Calculated properties

When SnRbCsI₆ (P4₂/mmc, tetragonal) is calculated with LDA, the largest normal-mode wavenumber at the simulation cell's Brillouin-zone center is 160.0 cm-1 and the total-energy difference E − E(ordered F4̄3m) is 0.341 meV per atom.
When Rb₂SnPbAsBi (Cm, monoclinic) is calculated with PET-OMat-S (machine-learned potential), the largest normal-mode wavenumber at the simulation cell's Brillouin-zone center is 175.1 cm-1 and the E_rel (reference: P3m1 ordering, 0% unlike pairs) is 3.360 meV per atom.
When GaAl₃CoRuSc₃ (Pm, monoclinic) (Pm atomic arrangement with 67% mixed pairs) is calculated with PET-OMat-S (machine-learned potential), the largest normal-mode wavenumber at the simulation cell's Brillouin-zone center is 344.4 cm-1 and the total-energy difference E − E(ordered P6̄) is 24.91 meV per atom.
We ran SevenNet-l3i5 (machine-learned potential) on TaPb₂ScO₆ (P4/mbm, tetragonal) and found that its largest normal-mode wavenumber at the simulation cell's Brillouin-zone center is 801.0 cm-1 and its total-energy difference E − E(ordered I4/m) is 13.12 meV per atom.
We ran MACE-MPA-0 (machine-learned potential) on PtTiSr₂O₆ (P4/mcc, tetragonal) and found that its largest normal-mode wavenumber at the simulation cell's Brillouin-zone center is 731.6 cm-1 and its total-energy difference E − E(ordered I4/m) is 37.01 meV per atom.
We ran SevenNet-0 (machine-learned potential) on Sn₂HfSiO₈ (Pmmm, orthorhombic) and found that its largest normal-mode wavenumber at the simulation cell's Brillouin-zone center is 821.3 cm-1.
When AlAgSTe (C2, monoclinic) (C2 ordering) is calculated with SevenNet-l3i5 (machine-learned potential), the largest normal-mode wavenumber at the simulation cell's Brillouin-zone center is 391.9 cm-1 and the total-energy difference E − E(ordered I212121) is 1.652 meV per atom.
When Al₂PtCo (R3, rhombohedral) is calculated with EAM (force field), the largest normal-mode wavenumber at the simulation cell's Brillouin-zone center is 330.8 cm-1.
When HgK₂SiTe₄ (P4/nbm, tetragonal) (P4̄2m atomic arrangement with 100% mixed pairs) is calculated with PBEsol, the largest normal-mode wavenumber at the simulation cell's Brillouin-zone center is 341.7 cm-1, the total-energy difference E − E(ordered I4̄2m) is 11.27 meV per atom and the harmonic mean of the directional hole effective masses is 1.085 m_0.
We ran HSEsol on CrCs₂F₄ (I4/mmm, tetragonal) (remark: not the ground state) and found that its largest normal-mode wavenumber at the simulation cell's Brillouin-zone center is 457.6 cm-1 and its largest atomic spin magnetic moment is 3.306 Bohr magnetons.
We ran PET-OMat-S (machine-learned potential) on FeK₂F₅ (P4/mmm, tetragonal) and found that its largest normal-mode wavenumber at the simulation cell's Brillouin-zone center is 530.3 cm-1.
We ran PET-OMat-S (machine-learned potential) on Zn₃Fe₂Ce (P6/mmm, hexagonal) and found that its largest normal-mode wavenumber at the simulation cell's Brillouin-zone center is 294.0 cm-1.